Computed values

the breaking of the Si-O bond in a cluster model of SiO2, SiF3-OSi(OH)3, on reaction with F⁻ in the aqueous phase (no further explicit waters, etchant at 1 mol/L, associative path) was studied in PBE0-D3(BJ)/SMD//B3LYP-D4 (remark: this method missed its lab check; no saddle was found, so a constrained structure stands in for it; in ωB97M-V/SMD it lies below a neighboring minimum, so is no barrier from that side; with so few waters the separated reactants lie too high, so the etchant seems too reactive), where its free energy of the second transition state (Si–O bond breaking) relative to the isolated reactants at 25 °C equals 29.3 kJ/mol.
breaking of the Si-Si bond in SiH(NH2)2-SiH3 by HF in water (silicon-rich nitride modelled as a cluster) (3 further explicit waters, etchant at 1 mol/L, associative path) was studied in ωB97M-V/SMD//B3LYP-D4 (remark: this method missed its lab check; in ωB97M-V/SMD it lies below a neighboring minimum, so is no barrier from that side), where its G(TS2, 2 H transfers) − G(separated reactants) at 25 °C equals 8.7 kJ/mol.
the aqueous cleavage of the Si-Si bond of SiH3-SiH3 (a cluster model of silicon) by HF2⁻ (4 further explicit waters, etchant at 1 mol/L, associative path) was studied in PBE0-D3(BJ)/SMD//B3LYP-D4 (remark: this method missed its lab check; no saddle was found, so a constrained structure stands in for it), where its G_rel of the second TS (Si–Si bond rupture, 25 °C, zero at the isolated reactants) equals 96.2 kJ/mol.
Within ωB97M-V/SMD//B3LYP-D4, the aqueous cleavage of the Si-O bond of Si(CH=CH2)(CH3)2-OSiH3 (a cluster model of a silylated oxide or low-k film) by water (helped by H3PO4) (3 further explicit waters, etchant at 1 mol/L, associative path) (remark: this method missed its lab check; in ωB97M-V/SMD it lies below a neighboring minimum, so is no barrier from that side) is found to have a free energy at 25 °C of the transition state TS2 for Si–O cleavage with 2-fold H transfer relative to the reactants at infinite separation of 99.0 kJ/mol.
hydrolytic cleavage of the aluminum–arsenic bond of the AlAs model compound Al(OH)2(H2O)-AsH2 by H2O in an aqueous medium (3 further explicit waters, in pure water, hydrolysis) was studied in r2SCAN-D4/SMD//B3LYP-D4 (remark: this method missed its lab check; in ωB97M-V/SMD it lies below a neighboring minimum, so is no barrier from that side; includes the metal's uptake of water; the metal may hold too few waters), where its Gibbs free energy change from the isolated reactants to the second transition state (hydrogen transfer) at 25 °C equals -17.7 kJ/mol.
the Zr(OH)3-NHZr(OH)3 + H3PO4 reaction in water (Zr–N cleavage, cluster model of an oxidized Zr nitride surface) (3 further explicit waters, etchant at 1 mol/L, a path on which the metal first binds the new group) was studied in ωB97M-V/C-PCM//B3LYP-D4 (remark: this method missed its lab check; includes the metal's uptake of water; the metal may hold too few waters; forms with a further bridge, which can be much lower, were left out), where its free energy of the second transition state (Zr–N bond breaking) relative to the isolated reactants at 25 °C equals -188.6 kJ/mol.
the aqueous cleavage of the Ti-N bond of Ti(NH2)3-NHTi(NH2)3 (a cluster model of a nitrogen-rich nitride of Ti) by H2O2 (keeping its O-O bond) (3 further explicit waters, etchant at 1 mol/L, a path on which the metal first binds the new group) was studied in PBE0-D3(BJ)/SMD//B3LYP-D4 (remark: this method missed its lab check; includes the metal's uptake of water; the metal may hold too few waters; forms with a further bridge, which can be much lower, were left out), where its Gibbs free energy change from the isolated reactants to the second transition state (hydrogen transfer) at 25 °C equals -363.9 kJ/mol, its Gibbs energy ΔG of transition state 3 (titanium–oxygen bond formation) at 25 °C with respect to the reactants at infinite separation equals -374.1 kJ/mol and its Gibbs energy ΔG at 25 °C of the third intermediate referenced to the separated reactants (uncleaved bond, new ligand other than water at the metal centre) equals -448.0 kJ/mol.
OH⁻-mediated Ge–O cleavage of Ge(OH)3-OSiH3, a cluster model of oxidized SiGe, in aqueous solution (4 further explicit waters, etchant at 1 mol/L, associative path) was studied in ωB97M-V/C-PCM//B3LYP-D4 (remark: this method missed its lab check; in ωB97M-V/SMD it lies below a neighboring minimum, so is no barrier from that side), where its Gibbs free energy change from the isolated reactants to the second transition state (hydrogen transfer) at 25 °C equals -0.8 kJ/mol.
the splitting of the silicon model compound Si(SiH3)(OH)2-SiH3 at the Si-Si bond by the OH⁻ anion in water (4 further explicit waters, etchant at 1 mol/L, associative path) was studied in r2SCAN-D4/SMD//B3LYP-D4 (remark: this method missed its lab check; in ωB97M-V/SMD it lies below a neighboring minimum, so is no barrier from that side), where its G_rel of the second TS (Si–Si bond rupture, 25 °C, zero at the isolated reactants) equals 14.4 kJ/mol.
the aqueous cleavage of the Si-O bond of Si(OSi(OH)3)2(OH)-OSi(OH)3 (a cluster model of SiO2) by water (helped by H3PO4) (3 further explicit waters, etchant at 1 mol/L, associative path) was studied in ωB97M-V/C-PCM//B3LYP-D4 (remark: this method missed its lab check; in ωB97M-V/SMD it lies below a neighboring minimum, so is no barrier from that side), where its Gibbs free energy change from the isolated reactants to the second transition state (hydrogen transfer) at 25 °C equals 63.3 kJ/mol.
the cleavage of the Si–O bond by aqueous HF2⁻ in the Si(GeH3)3-OH cluster model of SiGe (3 further explicit waters, etchant at 1 mol/L, associative path) was studied in r2SCAN-D4/SMD//B3LYP-D4 (remark: this method missed its lab check; in ωB97M-V/SMD it lies below a neighboring minimum, so is no barrier from that side), where its Gibbs free energy ΔG at 25 °C of the second transition state, in which the Si–O bond breaks and H is transferred, referenced to infinitely separated reactants equals 37.2 kJ/mol.
aqueous Si-N bond scission in Si(NH2)3-N(SiH3)2 (a cluster representing silicon nitride) by H3PO4 in the presence of H3O⁺ (3 further explicit waters, etchant at 1 mol/L, its parts already together, associative path) was studied in ωB97M-V/C-PCM//B3LYP-D4 (remark: this method missed its lab check; in ωB97M-V/SMD it lies below a neighboring minimum, so is no barrier from that side), where its Gibbs free energy change from the isolated reactants to the second transition state (hydrogen transfer) at 25 °C equals -61.9 kJ/mol and its ΔG(isolated reactants → H-transfer TS4) at 25 °C equals -108.6 kJ/mol.
aqueous hydrolysis of the silicon–nitrogen bond by H2O in silicon nitride modeled as the Si(OH)3-NHSiH3 cluster (4 further explicit waters, in pure water, associative path) was studied in LC-ωPBE-D3(BJ)/SMD//B3LYP-D4 (remark: this method missed its lab check; in ωB97M-V/SMD it lies below a neighboring minimum, so is no barrier from that side), where its Gibbs free energy change from the isolated reactants to the second transition state (hydrogen transfer) at 25 °C equals 82.2 kJ/mol and its G_rel of the 3rd TS (2 H transfers, T = 25 °C, separated reactants as reference) equals 78.1 kJ/mol.
the aqueous cleavage of the Ge-O bond of Ge(SiH3)3-OH (a cluster model of SiGe) by HF with H3O⁺ (3 further explicit waters, etchant at 1 mol/L, its parts already together, associative path) was studied in ωB97M-V/SMD//B3LYP-D4 (remark: this method missed its lab check; in ωB97M-V/SMD it lies below a neighboring minimum, so is no barrier from that side), where its Gibbs free energy change from the isolated reactants to the second transition state (hydrogen transfer) at 25 °C equals 4.1 kJ/mol.
Within ωB97M-V/SMD//B3LYP-D4, the aqueous oxidation of the Si-Si bond of Si(OH)3-SiH2PH2 (a cluster model of phosphorus-doped silicon) by peracetic acid (3 further explicit waters, etchant at 1 mol/L, multistep oxidation) (remark: this method missed its lab check; in ωB97M-V/SMD it lies below a neighboring minimum, so is no barrier from that side) is found to have a Gibbs free energy change from the isolated reactants to the second transition state (hydrogen transfer) at 25 °C of 56.1 kJ/mol.
the aqueous cleavage of the Hf-O bond of Hf(OH)3-OAl(OH)2(H2O) (a cluster model of doped or mixed HfO2) by F⁻ (3 further explicit waters, etchant at 1 mol/L, a path on which the metal first binds the new group) was studied in ωB97M-V/SMD//B3LYP-D4 (remark: this method missed its lab check; includes the metal's uptake of water; the metal may hold too few waters; forms with a further bridge, which can be much lower, were left out), where its free energy of the second transition state (Hf–O bond breaking) relative to the isolated reactants at 25 °C equals -50.8 kJ/mol.
aqueous HO2⁻ etching of the Ti-N bond in Ti(OH)3-NHTi(OH)3, the O-O bond of the etchant unbroken (cluster model of oxidised TiN_x surfaces) (3 further explicit waters, etchant at 1 mol/L, a path on which the metal first binds the new group) was studied in PBE0-D3(BJ)/SMD//B3LYP-D4 (remark: this method missed its lab check; in ωB97M-V/SMD it lies below a neighboring minimum, so is no barrier from that side; includes the metal's uptake of water; the metal may hold too few waters; forms with a further bridge, which can be much lower, were left out), where its Gibbs free energy change from the isolated reactants to the second transition state (hydrogen transfer) at 25 °C equals -56.2 kJ/mol.
Within ωB97M-V/C-PCM//B3LYP-D4, aqueous H2O2/NH3 oxidation of the Si-H bond, with Si(SiH3)F2-H as a cluster model of silicon (3 further explicit waters, etchant at 1 mol/L, its parts already together, multistep oxidation) (remark: this method missed its lab check; probably too high, as this functional overestimates saddles with a long O-O bond) is found to have a G(TS2) − G(separated reactants) for H–O bond making, Si–H and O–O bond breaking and H transfer at 25 °C of 62.7 kJ/mol.
Within PBE0-D3(BJ)/SMD//B3LYP-D4, H3O⁺-assisted cleavage of the Si–O bond by H3PO4 in water for the Si(OSiH3)F2-OSiH3 cluster model of SiO2 (3 further explicit waters, etchant at 1 mol/L, its parts already together, associative path) (remark: this method missed its lab check; in ωB97M-V/SMD it lies below a neighboring minimum, so is no barrier from that side) is found to have a Gibbs free energy change from the isolated reactants to the second transition state (hydrogen transfer) at 25 °C of 51.8 kJ/mol.
the aqueous cleavage of the Ge-O bond of Ge(OH)3-OSiH3 (a cluster model of SiGe's oxide) by H3PO4 (2 further explicit waters, etchant at 1 mol/L, associative path) was studied in PBE0-D3(BJ)/SMD//B3LYP-D4 (remark: this method missed its lab check; in ωB97M-V/SMD it lies below a neighboring minimum, so is no barrier from that side), where its Gibbs free energy change from the isolated reactants to the second transition state (hydrogen transfer) at 25 °C equals 32.2 kJ/mol.
Within ωB97M-V/SMD//B3LYP-D4, cleavage of the Si-O bond in Si(C6H5)(OH)2-OSiH3 by aqueous HF2⁻, a cluster model for low-k dielectrics and silane monolayers (3 further explicit waters, etchant at 1 mol/L, associative path) (remark: this method missed its lab check; in ωB97M-V/SMD it lies below a neighboring minimum, so is no barrier from that side) is found to have a Gibbs free energy change from the isolated reactants to the second transition state (hydrogen transfer) at 25 °C of 30.6 kJ/mol.
the aqueous cleavage of the Si-N bond of Si(NHSiH3)2(NH2)-NHSiH3 (a cluster model of silicon nitride) by HF (3 further explicit waters, etchant at 1 mol/L, associative path) was studied in PBE0-D3(BJ)/SMD//B3LYP-D4 (remark: this method missed its lab check; in ωB97M-V/SMD it lies below a neighboring minimum, so is no barrier from that side), where its G(TS2, 2 H transfers) − G(separated reactants) at 25 °C equals 18.5 kJ/mol.
Within r2SCAN-D4/SMD//B3LYP-D4, Si–N bond cleavage by water, assisted by acetic acid, in the aqueous phase for the silicon nitride cluster Si(NH2)3–N(SiH3)2 (3 further explicit waters, etchant at 1 mol/L, associative path) (remark: this method missed its lab check; in ωB97M-V/SMD it lies below a neighboring minimum, so is no barrier from that side) is found to have a Gibbs free energy change from the isolated reactants to the second transition state (hydrogen transfer) at 25 °C of -16.7 kJ/mol.
HF + HCl attack on the B-O bond of the borosilicate glass cluster B(OH)F-OSi(OH)3, aqueous phase (3 further explicit waters, etchant at 1 mol/L, its parts already together, associative path) was studied in ωB97M-V/SMD//B3LYP-D4 (remark: this method missed its lab check; in ωB97M-V/SMD it lies below a neighboring minimum, so is no barrier from that side), where its Gibbs free energy change from the isolated reactants to the second transition state (hydrogen transfer) at 25 °C equals -3.5 kJ/mol.